Calculated properties

1. quartz-type germanium dioxide, Au substituting for Ge, in the growth that favours it most, with chemical potentials relative to the elements of 0 eV for Au and -3.08 eV for Ge: r2SCAN with HSE06 band edges (remark: not converged with the cell's size; an unsure finite-size correction; not checked against measurements) formation energy with Fermi level at valence band top (charge +4) 1.19 eV, formation energy with Fermi level at valence band top (charge +3) 1.19 eV
2. H interstitial close to the Si(110)/SiO2 interface, 3.0 Å into the amorphous SiO2 from interface 2, bonded to 1 O at charge +1, bonded to 1 Si at charge -1, Fermi level at the VBM of Si, against H2 molecules: HISS (remark: one site in one model; not checked against measurements) formation energy (charge +1) 0.25 eV
3. IGZO (P2/m, No. 10), Li–N complex (Li_Zn–N_O), with its cations ordered, on the O site with 2 Ga + 2 Zn neighbours at a mean 2.03 Å, net spin 2 μB at charge +2 and 1 μB at charge +1, in a metastable form at charge +2: DFT-r2SCAN (remark: one charge is never the lowest (negative U); one charge would lose its carrier to a band; from an extrapolated curve; such values missed their lab check) relaxation energy (charge +2, from the geometry of charge +1) 0.99 eV, Huang Rhys factor (charge +2, from the geometry of charge +1) 43
4. SiH4* → SiH3* + H* on the Si-terminated MnP-type RhSi(011) surface (b < a < c setting) with 15.2 Si nm⁻² preadsorbed, 1.58 nm² cell: harmonic transition-state theory on RPBE//rev-vdW-DF2 (remark: the reactant is unbound in this method, so this means little) log10 of the forward rate constant in s⁻¹ (200 °C) 2.8, log10 of the forward rate constant in s⁻¹ (300 °C) 4.2, log10 of the forward rate constant in s⁻¹ (400 °C) 5.2
5. GaN(0001) at an Cl coverage of 3/4 relative to the outermost Ga atoms, one impact of a neutral 15 eV Ar atom, incident along the normal, aimed at a point 0.1 Å from the middle of the widest gap between the top atoms, on a line that passes 0.89 Å from Ga 0.1 Å below the top and 0.96 Å from N 0.7 Å below the top, slab at 0 K, depths below the host's highest atom, negative above it: r2SCAN molecular dynamics (remark: one trajectory, not a mean) gain in potential energy (at 53.5 fs) 8.12 eV, gain in potential energy (at 59.1 fs) 8.30 eV, gain in potential energy (at 101.2 fs) 8.06 eV, gain in potential energy (at 143.3 fs) 7.87 eV, gain in potential energy (at 162.9 fs) 6.81 eV, gain in potential energy (at 202.2 fs) 5.10 eV
6. Cu3Al (Pmmn), free-standing 0.77 nm diameter [010] nanowire, with the a axis shorter than b, 20 atoms per repeat, as Al5Cu15: DFT-r2SCAN (remark: this method missed its lab check on elements' work functions) work function 4.45 eV
7. In-Ga-Zn oxide (amorphous, 3:1:1 metal atomic ratio), O atom (bonded to 3 In and 1 Ga; 3.80 Å from the defect) at interstitial H (charge +1; as a hydroxyl; nearest metals In at 2.4 Å, Zn at 2.6 Å, In at 2.6 Å, In at 2.9 Å and Ga at 3.0 Å): DFT-r2SCAN (remark: such values missed their lab check; a learned potential made the glass) quadrupole coupling C_Q of ¹⁷O -2.64 MHz, field-gradient asymmetry η 0.31
8. zincblende gallium arsenide (F-43m, No. 216), Ti substituting for Ga, charge 0, spin 1/2, about D2d symmetry, nucleus: Ti with 4 As at 2.51 to 2.52 Å, part of the defect and with the most spin: r2SCAN on HSE06 geometries (remark: not checked against measurements) quadrupole coupling eQVzz/h of ⁴⁷Ti 31.2 MHz
9. amorphous In-Ga-Zn oxide (In:Ga:Zn = 1:4:1), O atom (bonded to 3 Ga and 1 Zn; 2.85 Å from the defect) at an O vacancy holding two H (charge +2; as one H on metal and a hydroxyl; the missing O was bonded to 1 In, 1 Ga and 1 Zn; nearest metals Ga at 2.1 Å, Zn at 2.2 Å, In at 2.7 Å, Ga at 2.8 Å and Zn at 3.1 Å): HSE06 on r2SCAN geometries (remark: such values missed their lab check; a learned potential made the glass) quadrupole coupling C_Q of ¹⁷O 4.13 MHz
10. fluorinated β-Ga2O3(010), with 2.9 terminal F and 8.7 bridging F per nm², etch step *GaF2 + *O + HF(g) + H2O(g) → *GaF2-F + *O-H + H2O(g) (HF splitting its H-F bond over GaF2 and O, with H2O as the proton's relay), at a site with one Ga that starts bonded to F at 1.75, F at 1.99, O at 1.87, O at 1.87 and O at 2.05 Å, 1.37 nm² cell: HSE06-D3(BJ)//r2SCAN+rVV10 (remark: not checked against measurements; the product is barely a minimum; the surface is metastable, as it has a lower form) reaction energy (from the separated reactants to the adsorbed products, before desorption) -1.08 eV, desorption energy of the gaseous product 0.70 eV
11. the reaction Hf(CH3)2Cp2(g) + SiH3N(CH3)2(g) → HfSi(s) + 2 CpH(g) + HN(CH3)2(g) + 1/2 C2H4(g) + CH4(g): RPBE//rev-vdW-DF2 (remark: this method missed its lab check, putting depositions too far uphill) electronic reaction energy 0.03 eV, reaction free energy with each gas at 1 bar (200 °C) -1.47 eV, reaction free energy with each gas at 1 bar (300 °C) -1.81 eV, reaction free energy with each gas at 1 bar (400 °C) -2.13 eV
12. monoclinic ZrO2 (P21/c), Cl on O's site next to interstitial H, charge -1, at a 3-fold site of O, C1 symmetry, local vibrational mode: the 2nd highest of 3: DFT-r2SCAN share of the mode's kinetic energy (on the defect's H) 0.96
13. oxygen vacancy with an added fluorine atom near the interface of orthorhombic Hf0.5Zr0.5O2(100) deposited on amorphous SiO2, 1.9 Å into the amorphous SiO2 from interface 1: DFT-r2SCAN (remark: one site in one model; not checked against measurements) binding energy (positive if bound) relative to a free F atom (charge +1 before and after) 6.50 eV, binding energy (positive if bound) relative to a free F atom (charge 0 before and after) 3.20 eV, binding energy (positive if bound) relative to a free F atom (Fermi level at mid-gap of orthorhombic Hf0.5Zr0.5O2) 4.61 eV, binding energy (positive if bound) relative to a free F atom (Fermi level at the CBM of orthorhombic Hf0.5Zr0.5O2) 6.29 eV
14. indium phosphide (F-43m, No. 216), O_P at the In core of the 90° Shockley partial dislocation, Burgers vector 1/6⟨112⟩, line along ⟨110⟩, glide plane (111), core structure: glide set, with the double-period reconstruction, one defect per 16.7 Å of line: dielectric-dependent r2SCAN hybrid on r2SCAN geometries (remark: the same calculation in r2SCAN missed its lab check in Si; includes the potential of a charged line, which depends on the cell) binding energy to the dislocation (positive if they attract, charge +1) 1.01 eV
15. wurtzite aluminum nitride (P6_3mc, No. 186), Ru interstitial defect, charge +2: HSE06 (partly with r2SCAN force constants) + T-matrix (remark: not checked against measurements; the defect's scattering is probably a little low; a charged defect's resonance can depend on the cell's size) lowest resonant phonon-scattering frequency (sharp or broad, from the scattering phase shifts) 6.1 THz
16. monoclinic hafnium oxide, In–Ta complex (In_Hf–Ta_Hf), charge +1, spin 1/2, about C1 symmetry, nucleus: O with 3 Hf at 2.04 to 2.19 Å, 2.7 Å from the atom with the most spin: PBEsol on HSE06 geometries (remark: the sign means little, as η is near 1) quadrupole coupling eQVzz/h of ¹⁷O -1.55 MHz
17. CF4 adsorbed on hydroxylated wurtzite ZnO(0001) with 5.6 bridging OH per nm², coverage 0.92 per nm², intact: rev-vdW-DF2//r2SCAN+rVV10 (remark: not checked against measurements; the slab has an unscreened polarization field) adsorption energy (negative if bound) -0.17 eV
18. surface-hydroxylated α-Al2O3(0001) with bridge-bonded OH at an areal density of 15.3 nm⁻², band of the Al-O stretch of OH bonded to two Al and Hf (mixed with the motion of the slab's own bonds; antisymmetric Al-O stretch of OH bonded to two Al; the lower in wavenumber of 2 such; one mode per cell) at the reacting site before the step O-H* + (O)2HfCl2* → (O)3HfCl* + HCl (earlier: HfCl4 binds at O-H and loses Cl as HCl, then the grafted group loses Cl as HCl to another O-H), 1.4 nm² cell: r2SCAN+rVV10 (remark: less sure, as it couples to atoms that were held) share of the named motion in the band 23 %
19. clean Mo(110), C atom (bonded to H and 2 C, and to Mo of the surface) of intact adsorbed HfCp(NMe2)3, coverage 0.89 per nm²: r2SCAN+rVV10 (remark: partly dissociated, with a bond stretched by over 18%) bond length C-H 1.09 Å, shortest bond length C-C 1.49 Å, longest bond length C-C 1.51 Å, bond length C-Mo (to the surface) 2.29 Å, height above the adsorbate-free surface's top heavy atom 2.1 Å
20. 4H-silicon carbide, S substituting for Si, 4H polytype, charge -1, spin 1/2, on the quasi-cubic site of Si, about Cs symmetry, nucleus: C with 4 Si at 1.88 to 1.90 Å, 5.39 Å from the atom with the most spin, mean of 2 alike: DFT-HSE06 isotropic ¹³C hyperfine coupling a 10.1 MHz, axial ¹³C hyperfine coupling b (A∥ = a + 2b) 0.72 MHz, net spin on the atom (in its Voronoi cell) 0.008 electrons, net s spin on the atom (in its PAW sphere) 0.001 electrons, net p spin on the atom (in its PAW sphere) 0.003 electrons
21. vanadium nitride (P-6m2, No. 187), Hf diffusion via vacancies, on V's site, paired with a vacancy of V: DFT-r2SCAN (remark: not checked against measurements; a structure wasn't relaxed in its final electronic state) solute-vacancy binding energy (positive if they attract) 0.88 eV
22. polar orthorhombic (Pca21) ZrO2 with Ca on 6.25% of the cation sites and Mo on 6.25% of the cation sites, stress-free, one quasi-random Zr28Ca2Mo2O64 cell: r2SCAN+rVV10 mean Bader charge of Ca 1.59 e, mean Bader charge of Zr 2.69 e, mean Bader charge of Mo 2.85 e, mean Bader charge of O -1.31 e
23. In-Ga-Zn oxide (amorphous, 2:1:1 metal atomic ratio), mean spectrum of 64 random O atoms, defect-free, 1 eV broadening, energy scale calibrated to ZnO's measured peak: LAK with a full core hole on r2SCAN geometries (remark: not checked against measurements; a learned potential made the glass) peak cross-section of the O K-edge absorption (the only peak) 0.90 Mb
24. gaseous Cu(acac)2, name: bis(acetylacetonato)copper: G0W0@ωB97X-D3(BJ)//ωB97X-D3(BJ) (remark: not checked against measurements) binding energy of occupied level 7 (counted from the highest, with levels of like energy grouped) 10.5 eV, binding energy of occupied level 8 (counted from the highest, with levels of like energy grouped) 10.7 eV, binding energy of occupied level 9 (counted from the highest, with levels of like energy grouped) 10.8 eV, binding energy of occupied level 10 (counted from the highest, with levels of like energy grouped) 10.9 eV, binding energy of occupied level 11 (counted from the highest, with levels of like energy grouped) 11.0 eV, binding energy of occupied level 12 (counted from the highest, with levels of like energy grouped) 11.3 eV
25. In-Ga-Zn oxide (amorphous, 1:1:4 metal atomic ratio), O atom (bonded to 1 In and 3 Zn; 3.65 Å from the defect) at an O vacancy with one H 2.9 Å away (charge -1; as H on metal; the missing O was bonded to 4 Zn; the metals nearest to the vacant site are Zn at 1.1 Å, Zn at 1.6 Å, Zn at 2.2 Å, Zn at 3.2 Å and Zn at 3.3 Å): DFT-r2SCAN (remark: not checked against measurements; a learned potential made the glass; metals trap two of the electrons, and in HSE06 such forms are almost never as stable as charge +1; includes a lasting rearrangement of the glass; without the cell's charged background, about 0.2 eV higher per unit of positive charge; with the core hole its sign may differ) initial-state O 1s binding-energy shift (relative to its element's mean in the defect-free film) -0.16 eV, initial-state O 1s binding-energy shift (relative to the same atom without the defect) -0.03 eV
26. amorphous SiO2 with 2.1 OSiMe3/nm² and 2.1 OH/nm², band of the antisymmetric Si-C stretch of CH3 bonded to Si (mixed with the rock of CH3 bonded to Si; 5 modes per cell), 1.5 nm² cell: rev-vdW-DF2 (remark: such values missed their lab check in r2SCAN+rVV10; one small patch, and a learned potential made the glass; less sure, as it couples to atoms that were held) harmonic wavenumber (intensity-weighted mean) 674 cm-1
27. Rh(100): O2* → 2 O*: rev-vdW-DF2 (remark: this method missed its lab check; it probably has a faster way to split; the saddle is mainly another motion than the bond's breaking) activation barrier from the adsorbed reactant 0.05 eV, energy of the transition state relative to the gas-phase reactant -1.89 eV
28. the aqueous oxidation of the Al-P bond of Al(OH)2(H2O)-PH2 (a cluster model of AlP) by H2O2, 3 further explicit waters, etchant at 1 mol/L, multistep oxidation: ωB97M-V/C-PCM//B3LYP-D4 (remark: this method missed its lab check; B3LYP-D4 and ωB97M-V disagree, so the saddle may be misplaced; probably too high, as this functional overestimates saddles with a long O-O bond; the metal has fewer neighbors than in many solids, so may react far more easily than its film; the metal may hold too few waters; ωB97M-V's barriers on metals are below measured ones) Gibbs energy barrier at 25 °C (largest rise from the reactants or any minimum reached first) 74.4 kJ/mol, log10 of the Eyring rate per bond in s⁻¹ (25 °C, 1 mol/L of etchant) -0.2
29. self-diffusion of Ir along the fcc Ir Σ5 (210)[001] symmetric tilt grain boundary: RPBE (remark: the same calculation in r2SCAN missed its lab check) migration barrier of the Ir vacancy (along [001]) 1.19 eV, migration barrier of the Ir vacancy (along [1-20]) 1.46 eV, migration barrier of the Ir self-interstitial (along [001]) 1.03 eV, migration barrier of the Ir self-interstitial (along [1-20]) 1.43 eV
30. clean Co(0001), N atom (in C6H18N3Ti; bonded to 2 C and Ti; one of 2 alike) of the adsorbed product of the step Ti(NMe2)4 → Ti(NMe2)3* + NMe2*, coverage 1.19 per nm²: RPBE ΔSCF on r2SCAN+rVV10 geometries (remark: its lab check passed, but had no case like this; the product may have lower forms; the hole is probably overscreened in this small cell) core-level N 1s binding energy (from the Fermi level, calibrated to one measured line) 397.84 eV
31. aqueous conversion of [WO2(C2HO4)(C2O4)(OH)]²⁻ (distorted octahedral, singlet, ligand bound by 3 carboxyl O, protonated at carboxyl O) to [WO2(C2O4)2]²⁻ (octahedral, singlet, ligand bound by 4 carboxyl O), balanced by liquid water; ligand, in any protonation state: oxalate: ωB97M-V/SMD//B3LYP-D4 with no outer waters (remark: not checked against measurements) standard Gibbs energy change at 25 °C -20.7 kJ/mol
32. clean W(110), Cl atom (bonded to Si) of intact adsorbed Si(nPr)Cl3, coverage 0.88 per nm²: r2SCAN on r2SCAN+rVV10 geometries (remark: at best metastable, as a reacted form is lower; a charge-transfer final state, so the main line may lie higher) Bader charge of Cl (with the core hole, counting its charge) -0.09 e, adsorbate's gain of Bader electrons with the core hole (which overstates the charge transfer) 0.64